Calculated properties

| crystal | space group | case | theory | remark | calculated energy gap [eV] | observed |
|---|---|---|---|---|---|---|
| (100) U2Pt2In surface | P4/mbm | 7.7-Å-thick slab | DFT-HSE06 | not the ground state | 0.00 | bulk U2Pt2In (U3Si2 type, P4/mbm): band gap 0 eV (a metal, no gap) |